r2SCAN+SOC predicts that Ta4Pt4Al3In (P-43m) has an energy relative to the composition-weighted average of TaPtAl and TaPtIn in their F-43m forms of 4.487 meV/atom.
LDA gives AlInPt2Ta2 (No. 115) (remark: doubtful: it includes the strain energy of another functional's geometry) an energy relative to the composition-weighted average of TaPtAl and TaPtIn in their F-43m forms of 1.839 meV/atom.